Computed values

compound & symmetry & case & functional & calculated bandgap energy [eV] \\
\hline
LuAgSn & - & (10$\bar{1}$0) slab, thickness ≈ 8 Å, Li substituted for the outermost Ag & DFT-PBEsol & 0.00 \\
WMoTeS$_{2}$Se & - & nanosheet & LDA (VWN) & 1.24 \\
(100) NbW$_{8}$ surface & No. 139 & 19.0 Å thick layer & HSE12 & 0.00 \\
KLiNb$_{2}$O$_{6}$ & No. 146 & - & hybrid DFT (HSE06) & 5.56 \\
Ta$_{3}$In & No. 123 & - & HISS & 0.00 \\
MgTiCuIn & - & (110) slab, slab thickness of about 11 Å & HSEsol & 0.00 \\
Bi3GaO6 & P21/c & (001) surface, 8.1 Å film & hybrid DFT (HSE06) & 3.51 \\
La$_{2}$Ni$_{7}$ & No. 166 & - & r2SCAN+rVV10 & 0.00 \\